DFT results

* wurtzite MgO with 3 Be for Mg in 16 formula units, one quasi-random cell, stress-free: DFT-PBEsol (remark: not checked against measurements; the wurtzite cell's phonons weren't tested) energy relative to the rock-salt phase 44.2 meV per formula unit
* wurtzite MgO with 1 Be for Mg in 16 formula units, stress-free: r²SCAN+rVV10 (remark: not checked against measurements; the wurtzite cell's phonons weren't tested) energy relative to the rock-salt phase 121.4 meV per formula unit
* wurtzite BeO, stress-free: DFT-PBEsol (remark: not checked against measurements; the rock-salt cell is probably only metastable; the wurtzite cell's phonons weren't tested) energy relative to the rock-salt phase -853.3 meV per formula unit
* wurtzite MgO with 5 Be for Mg in 16 formula units, lowest arrangement found, stress-free: HSE06 on r²SCAN+rVV10 geometries (remark: not checked against measurements; the rock-salt cell is probably only metastable; the wurtzite cell's phonons weren't tested) energy relative to the rock-salt phase -78.3 meV per formula unit
* wurtzite MgO with 2 Be for Mg in 16 formula units, lowest arrangement found, stress-free: HSE06 on r²SCAN+rVV10 geometries (remark: not checked against measurements; the wurtzite cell's phonons weren't tested) energy relative to the rock-salt phase 35.5 meV per formula unit
* wurtzite MgO with 6 Be for Mg in 16 formula units, lowest arrangement found, stress-free: DFT-PBEsol (remark: not checked against measurements; the rock-salt cell is probably only metastable; the rock-salt cell is far from its ideal form; the wurtzite cell's phonons weren't tested) energy relative to the rock-salt phase -74.3 meV per formula unit